Simulation summary

Q: What does r2SCAN give for Cd1 Ge1 N2(0 1 0) surface (space group Pna2_1)?
A: The surface energy γ is 1.6 J m-2.